- monoclinic BaSnS2 (P21/c, no. 14): r2SCAN+rVV10 phonon contribution to the Helmholtz free energy (T = 50 K) 27 meV per atom, phonon contribution to the Helmholtz free energy (T = 100 K) 21 meV per atom, phonon contribution to the Helmholtz free energy (T = 200 K) -3 meV per atom, phonon contribution to the Helmholtz free energy (T = 298 K) -38 meV per atom, phonon contribution to the Helmholtz free energy (T = 600 K) -188 meV per atom, phonon contribution to the Helmholtz free energy (T = 1000 K) -446 meV per atom
- rhombohedral MnSnTe2 (R-3m, no. 166): r2SCAN+rVV10 phonon contribution to the Helmholtz free energy (T = 50 K) 16 meV per atom, phonon contribution to the Helmholtz free energy (T = 100 K) 8 meV per atom, phonon contribution to the Helmholtz free energy (T = 200 K) -23 meV per atom, phonon contribution to the Helmholtz free energy (T = 298 K) -67 meV per atom, phonon contribution to the Helmholtz free energy (T = 600 K) -244 meV per atom, phonon contribution to the Helmholtz free energy (T = 1000 K) -538 meV per atom
- orthorhombic zinc tantalate (Imm2, no. 44): r²SCAN phonon contribution to the Helmholtz free energy (T = 50 K) 66 meV per atom, phonon contribution to the Helmholtz free energy (T = 100 K) 64 meV per atom, phonon contribution to the Helmholtz free energy (T = 200 K) 54 meV per atom, phonon contribution to the Helmholtz free energy (T = 298 K) 37 meV per atom, phonon contribution to the Helmholtz free energy (T = 600 K) -52 meV per atom, phonon contribution to the Helmholtz free energy (T = 1000 K) -225 meV per atom
- rhombohedral CrVMo2O6 (R3, no. 146): r2SCAN+U phonon contribution to the Helmholtz free energy (T = 50 K) 70 meV per atom, phonon contribution to the Helmholtz free energy (T = 100 K) 69 meV per atom, phonon contribution to the Helmholtz free energy (T = 200 K) 63 meV per atom, phonon contribution to the Helmholtz free energy (T = 298 K) 50 meV per atom, phonon contribution to the Helmholtz free energy (T = 600 K) -27 meV per atom, phonon contribution to the Helmholtz free energy (T = 1000 K) -183 meV per atom
- YTeF (P4/nmm): r2SCAN+rVV10 phonon contribution to the Helmholtz free energy (T = 50 K) 30 meV per atom, phonon contribution to the Helmholtz free energy (T = 100 K) 26 meV per atom, phonon contribution to the Helmholtz free energy (T = 200 K) 6 meV per atom, phonon contribution to the Helmholtz free energy (T = 298 K) -25 meV per atom, phonon contribution to the Helmholtz free energy (T = 600 K) -162 meV per atom, phonon contribution to the Helmholtz free energy (T = 1000 K) -402 meV per atom
- monoclinic TlAgV2O6 (C2/c, no. 15): r²SCAN phonon contribution to the Helmholtz free energy (T = 50 K) 61 meV per atom, phonon contribution to the Helmholtz free energy (T = 100 K) 56 meV per atom, phonon contribution to the Helmholtz free energy (T = 200 K) 39 meV per atom, phonon contribution to the Helmholtz free energy (T = 298 K) 14 meV per atom, phonon contribution to the Helmholtz free energy (T = 600 K) -100 meV per atom, phonon contribution to the Helmholtz free energy (T = 1000 K) -306 meV per atom
- NiAuF6 (R-3): r2SCAN+U phonon contribution to the Helmholtz free energy (T = 50 K) 51 meV per atom, phonon contribution to the Helmholtz free energy (T = 100 K) 49 meV per atom, phonon contribution to the Helmholtz free energy (T = 200 K) 37 meV per atom, phonon contribution to the Helmholtz free energy (T = 298 K) 15 meV per atom, phonon contribution to the Helmholtz free energy (T = 600 K) -88 meV per atom, phonon contribution to the Helmholtz free energy (T = 1000 K) -283 meV per atom
- orthorhombic K2CuNbSe4 (Fddd, no. 70): r2SCAN+rVV10 phonon contribution to the Helmholtz free energy (T = 50 K) 24 meV per atom, phonon contribution to the Helmholtz free energy (T = 100 K) 17 meV per atom, phonon contribution to the Helmholtz free energy (T = 200 K) -9 meV per atom, phonon contribution to the Helmholtz free energy (T = 298 K) -46 meV per atom, phonon contribution to the Helmholtz free energy (T = 600 K) -205 meV per atom, phonon contribution to the Helmholtz free energy (T = 1000 K) -474 meV per atom
- orthorhombic CaMnO2 (Pmmn, no. 59): r2SCAN+U phonon contribution to the Helmholtz free energy (T = 50 K) 52 meV per atom, phonon contribution to the Helmholtz free energy (T = 100 K) 51 meV per atom, phonon contribution to the Helmholtz free energy (T = 200 K) 41 meV per atom, phonon contribution to the Helmholtz free energy (T = 298 K) 23 meV per atom, phonon contribution to the Helmholtz free energy (T = 600 K) -73 meV per atom, phonon contribution to the Helmholtz free energy (T = 1000 K) -258 meV per atom
- rhombohedral Cs3Tb2Br9 (R-3c, no. 167): r2SCAN+rVV10 phonon contribution to the Helmholtz free energy (T = 50 K) 13 meV per atom, phonon contribution to the Helmholtz free energy (T = 100 K) 3 meV per atom, phonon contribution to the Helmholtz free energy (T = 200 K) -33 meV per atom, phonon contribution to the Helmholtz free energy (T = 298 K) -82 meV per atom, phonon contribution to the Helmholtz free energy (T = 600 K) -274 meV per atom, phonon contribution to the Helmholtz free energy (T = 1000 K) -589 meV per atom
- Ba4ZrO6 (R-3c): r²SCAN phonon contribution to the Helmholtz free energy (T = 50 K) 42 meV per atom, phonon contribution to the Helmholtz free energy (T = 100 K) 38 meV per atom, phonon contribution to the Helmholtz free energy (T = 200 K) 22 meV per atom, phonon contribution to the Helmholtz free energy (T = 298 K) -4 meV per atom, phonon contribution to the Helmholtz free energy (T = 600 K) -125 meV per atom, phonon contribution to the Helmholtz free energy (T = 1000 K) -343 meV per atom
- orthorhombic SrCaPb (Pnma, no. 62): r²SCAN phonon contribution to the Helmholtz free energy (T = 50 K) 17 meV per atom, phonon contribution to the Helmholtz free energy (T = 100 K) 10 meV per atom, phonon contribution to the Helmholtz free energy (T = 200 K) -21 meV per atom, phonon contribution to the Helmholtz free energy (T = 298 K) -63 meV per atom, phonon contribution to the Helmholtz free energy (T = 600 K) -237 meV per atom, phonon contribution to the Helmholtz free energy (T = 1000 K) -527 meV per atom
- NaI3O8 (P-4): r²SCAN phonon contribution to the Helmholtz free energy (T = 50 K) 61 meV per atom, phonon contribution to the Helmholtz free energy (T = 100 K) 58 meV per atom, phonon contribution to the Helmholtz free energy (T = 200 K) 44 meV per atom, phonon contribution to the Helmholtz free energy (T = 298 K) 22 meV per atom, phonon contribution to the Helmholtz free energy (T = 600 K) -82 meV per atom, phonon contribution to the Helmholtz free energy (T = 1000 K) -275 meV per atom
- MnSe2O5 (C2/c): r2SCAN+U phonon contribution to the Helmholtz free energy (T = 50 K) 62 meV per atom, phonon contribution to the Helmholtz free energy (T = 100 K) 59 meV per atom, phonon contribution to the Helmholtz free energy (T = 200 K) 46 meV per atom, phonon contribution to the Helmholtz free energy (T = 298 K) 25 meV per atom, phonon contribution to the Helmholtz free energy (T = 600 K) -76 meV per atom, phonon contribution to the Helmholtz free energy (T = 1000 K) -265 meV per atom
- monoclinic Cs2Ga2As2O (C2/m, no. 12): r2SCAN+rVV10 phonon contribution to the Helmholtz free energy (T = 50 K) 29 meV per atom, phonon contribution to the Helmholtz free energy (T = 100 K) 23 meV per atom, phonon contribution to the Helmholtz free energy (T = 200 K) 0.0 meV per atom, phonon contribution to the Helmholtz free energy (T = 298 K) -35 meV per atom, phonon contribution to the Helmholtz free energy (T = 600 K) -183 meV per atom, phonon contribution to the Helmholtz free energy (T = 1000 K) -439 meV per atom
- Sc3In3HfSe8 (R-3m): r2SCAN+rVV10 phonon contribution to the Helmholtz free energy (T = 50 K) 23 meV per atom, phonon contribution to the Helmholtz free energy (T = 100 K) 17 meV per atom, phonon contribution to the Helmholtz free energy (T = 200 K) -9 meV per atom, phonon contribution to the Helmholtz free energy (T = 298 K) -46 meV per atom, phonon contribution to the Helmholtz free energy (T = 600 K) -204 meV per atom, phonon contribution to the Helmholtz free energy (T = 1000 K) -473 meV per atom
- tetragonal inverse spinel magnesium orthostannate: r²SCAN phonon contribution to the Helmholtz free energy (T = 50 K) 72 meV per atom, phonon contribution to the Helmholtz free energy (T = 100 K) 72 meV per atom, phonon contribution to the Helmholtz free energy (T = 200 K) 66 meV per atom, phonon contribution to the Helmholtz free energy (T = 298 K) 53 meV per atom, phonon contribution to the Helmholtz free energy (T = 600 K) -21 meV per atom, phonon contribution to the Helmholtz free energy (T = 1000 K) -174 meV per atom
- orthorhombic Sr2AgF6 (Cmce, no. 64): r²SCAN phonon contribution to the Helmholtz free energy (T = 50 K) 40 meV per atom, phonon contribution to the Helmholtz free energy (T = 100 K) 37 meV per atom, phonon contribution to the Helmholtz free energy (T = 200 K) 22 meV per atom, phonon contribution to the Helmholtz free energy (T = 298 K) -3 meV per atom, phonon contribution to the Helmholtz free energy (T = 600 K) -121 meV per atom, phonon contribution to the Helmholtz free energy (T = 1000 K) -336 meV per atom
- monoclinic HfSeS (P21/m, no. 11): r2SCAN+rVV10 phonon contribution to the Helmholtz free energy (T = 50 K) 32 meV per atom, phonon contribution to the Helmholtz free energy (T = 100 K) 28 meV per atom, phonon contribution to the Helmholtz free energy (T = 200 K) 9 meV per atom, phonon contribution to the Helmholtz free energy (T = 298 K) -21 meV per atom, phonon contribution to the Helmholtz free energy (T = 600 K) -155 meV per atom, phonon contribution to the Helmholtz free energy (T = 1000 K) -392 meV per atom
- orthorhombic C8H18ClLiN2O4 (Fdd2, no. 43): r2SCAN+rVV10 phonon contribution to the Helmholtz free energy (T = 50 K) 225 meV per atom, phonon contribution to the Helmholtz free energy (T = 100 K) 224 meV per atom, phonon contribution to the Helmholtz free energy (T = 200 K) 218 meV per atom, phonon contribution to the Helmholtz free energy (T = 298 K) 208 meV per atom, phonon contribution to the Helmholtz free energy (T = 600 K) 161 meV per atom, phonon contribution to the Helmholtz free energy (T = 1000 K) 64 meV per atom
- orthorhombic cesium hydroxide (Pnma, no. 62): r²SCAN phonon contribution to the Helmholtz free energy (T = 50 K) 119 meV per atom, phonon contribution to the Helmholtz free energy (T = 100 K) 113 meV per atom, phonon contribution to the Helmholtz free energy (T = 200 K) 93 meV per atom, phonon contribution to the Helmholtz free energy (T = 298 K) 64 meV per atom, phonon contribution to the Helmholtz free energy (T = 600 K) -57 meV per atom, phonon contribution to the Helmholtz free energy (T = 1000 K) -268 meV per atom
- tetragonal Li2SrSnS4 (I-42m, no. 121): r²SCAN phonon contribution to the Helmholtz free energy (T = 50 K) 40 meV per atom, phonon contribution to the Helmholtz free energy (T = 100 K) 36 meV per atom, phonon contribution to the Helmholtz free energy (T = 200 K) 20 meV per atom, phonon contribution to the Helmholtz free energy (T = 298 K) -5 meV per atom, phonon contribution to the Helmholtz free energy (T = 600 K) -126 meV per atom, phonon contribution to the Helmholtz free energy (T = 1000 K) -344 meV per atom
- trigonal CoPt2O6 (P-31m, no. 162): r2SCAN+U phonon contribution to the Helmholtz free energy (T = 50 K) 71 meV per atom, phonon contribution to the Helmholtz free energy (T = 100 K) 70 meV per atom, phonon contribution to the Helmholtz free energy (T = 200 K) 62 meV per atom, phonon contribution to the Helmholtz free energy (T = 298 K) 48 meV per atom, phonon contribution to the Helmholtz free energy (T = 600 K) -32 meV per atom, phonon contribution to the Helmholtz free energy (T = 1000 K) -193 meV per atom
- monoclinic ScSbS3 (P21/m, no. 11): r2SCAN+rVV10 phonon contribution to the Helmholtz free energy (T = 50 K) 36 meV per atom, phonon contribution to the Helmholtz free energy (T = 100 K) 33 meV per atom, phonon contribution to the Helmholtz free energy (T = 200 K) 17 meV per atom, phonon contribution to the Helmholtz free energy (T = 298 K) -10 meV per atom, phonon contribution to the Helmholtz free energy (T = 600 K) -133 meV per atom, phonon contribution to the Helmholtz free energy (T = 1000 K) -355 meV per atom
- BiAs2S4 (P1): r2SCAN+rVV10 phonon contribution to the Helmholtz free energy (T = 50 K) 32 meV per atom, phonon contribution to the Helmholtz free energy (T = 100 K) 27 meV per atom, phonon contribution to the Helmholtz free energy (T = 200 K) 5 meV per atom, phonon contribution to the Helmholtz free energy (T = 298 K) -27 meV per atom, phonon contribution to the Helmholtz free energy (T = 600 K) -167 meV per atom, phonon contribution to the Helmholtz free energy (T = 1000 K) -412 meV per atom
- CsGdZnTe3 (Cmcm): r2SCAN+rVV10 phonon contribution to the Helmholtz free energy (T = 50 K) 16 meV per atom, phonon contribution to the Helmholtz free energy (T = 100 K) 7 meV per atom, phonon contribution to the Helmholtz free energy (T = 200 K) -25 meV per atom, phonon contribution to the Helmholtz free energy (T = 298 K) -69 meV per atom, phonon contribution to the Helmholtz free energy (T = 600 K) -249 meV per atom, phonon contribution to the Helmholtz free energy (T = 1000 K) -547 meV per atom
- trigonal Zn2Mn2Nb2O9 (P-3c1, no. 165): r2SCAN+U phonon contribution to the Helmholtz free energy (T = 50 K) 62 meV per atom, phonon contribution to the Helmholtz free energy (T = 100 K) 60 meV per atom, phonon contribution to the Helmholtz free energy (T = 200 K) 50 meV per atom, phonon contribution to the Helmholtz free energy (T = 298 K) 31 meV per atom, phonon contribution to the Helmholtz free energy (T = 600 K) -61 meV per atom, phonon contribution to the Helmholtz free energy (T = 1000 K) -239 meV per atom
- monoclinic Ca5As4P4 (C2/m, no. 12): r²SCAN phonon contribution to the Helmholtz free energy (T = 50 K) 37 meV per atom, phonon contribution to the Helmholtz free energy (T = 100 K) 33 meV per atom, phonon contribution to the Helmholtz free energy (T = 200 K) 17 meV per atom, phonon contribution to the Helmholtz free energy (T = 298 K) -10 meV per atom, phonon contribution to the Helmholtz free energy (T = 600 K) -134 meV per atom, phonon contribution to the Helmholtz free energy (T = 1000 K) -357 meV per atom
- orthorhombic ordered Mg0.5Zn0.5O (Pmc21, no. 26): r²SCAN phonon contribution to the Helmholtz free energy (T = 50 K) 67 meV per atom, phonon contribution to the Helmholtz free energy (T = 100 K) 66 meV per atom, phonon contribution to the Helmholtz free energy (T = 200 K) 58 meV per atom, phonon contribution to the Helmholtz free energy (T = 298 K) 42 meV per atom, phonon contribution to the Helmholtz free energy (T = 600 K) -40 meV per atom, phonon contribution to the Helmholtz free energy (T = 1000 K) -206 meV per atom
- cubic Ni7Zn6Ge2 (Fd-3m, no. 227): r²SCAN phonon contribution to the Helmholtz free energy (T = 50 K) 32 meV per atom, phonon contribution to the Helmholtz free energy (T = 100 K) 29 meV per atom, phonon contribution to the Helmholtz free energy (T = 200 K) 11 meV per atom, phonon contribution to the Helmholtz free energy (T = 298 K) -17 meV per atom, phonon contribution to the Helmholtz free energy (T = 600 K) -147 meV per atom, phonon contribution to the Helmholtz free energy (T = 1000 K) -378 meV per atom
- alpha-cobalt orthosilicate: r2SCAN+U phonon contribution to the Helmholtz free energy (T = 50 K) 78 meV per atom, phonon contribution to the Helmholtz free energy (T = 100 K) 77 meV per atom, phonon contribution to the Helmholtz free energy (T = 200 K) 69 meV per atom, phonon contribution to the Helmholtz free energy (T = 298 K) 55 meV per atom, phonon contribution to the Helmholtz free energy (T = 600 K) -22 meV per atom, phonon contribution to the Helmholtz free energy (T = 1000 K) -178 meV per atom
- trigonal Tl3V5O14 (P31m, no. 157): r²SCAN phonon contribution to the Helmholtz free energy (T = 50 K) 65 meV per atom, phonon contribution to the Helmholtz free energy (T = 100 K) 61 meV per atom, phonon contribution to the Helmholtz free energy (T = 200 K) 45 meV per atom, phonon contribution to the Helmholtz free energy (T = 298 K) 22 meV per atom, phonon contribution to the Helmholtz free energy (T = 600 K) -86 meV per atom, phonon contribution to the Helmholtz free energy (T = 1000 K) -283 meV per atom